Simulation summary

At the vdW-DF level, Hg substituting for In in InAl3As2Sb2 (Cm) (1 in 4) shows a computed widest gap near the Fermi level of 0.605 eV and a computed gap between filled and empty levels of 0.000 eV. According to HSE12, the In(Ga) defect in CuGa4AlTe8 (P-42m, #111) (substitution level 1/8) has a computed widest gap near the Fermi level of 1.232 eV and a computed gap between filled and empty levels of 1.232 eV. According to N12-SX, Ge substituting for P in a sheet of CaPS3 (1 in 6) (remark: doubtful: the cell's symmetry or starting geometry may have kept it from a lower structure) has a computed widest gap near the Fermi level of 2.383 eV, a computed gap between filled and empty levels of 1.158 eV and a largest spin moment on one atom of 0.126 μB. At the DFT (LDA) level, the Au(Hg) defect in K2HgSiTe4 (I-42m, #121) (substitution level 1/4) shows a computed widest gap near the Fermi level of 0.406 eV and a computed gap between filled and empty levels of 0.000 eV. In experiments on undoped ScCuO2 (phase not stated), the optical gap is 3.3 eV. At the DFT-HSE06 level, the Lu(Sc) defect in 2H-ScCuO2 (P6_3/mmc, #194) (5.56% Lu doping) shows a computed widest gap near the Fermi level of 3.706 eV and a computed gap between filled and empty levels of 3.706 eV. According to DFT-HSE06, the Hf(Bi) defect in SrAgBiSe3 (P2_1/m, #11) (substitution level 1/4) (remark: doubtful: the moment doesn't fit the electron count, so bands are partly filled on this k-mesh) has a computed widest gap near the Fermi level of 1.611 eV, a computed gap between filled and empty levels of 0.000 eV, a net spin moment of the cell of 0.750 μB and a largest spin moment on one atom of 0.253 μB. At the DFT-PBEsol level, a neutral O vacancy (site 4 of 5) in Cs2Se2O5 (P1) (27-atom cell) shows a computed widest gap near the Fermi level of 2.009 eV and a computed gap between filled and empty levels of 2.009 eV. As measured, undoped Cu2O (Pn-3m) has a band gap of 2.1 eV (direct). According to DFT-PBEsol, the Mo(Cu) defect in cuprite (cuprous oxide) (substitution level 1/32) (remark: doubtful) has a computed widest gap near the Fermi level of 0.342 eV.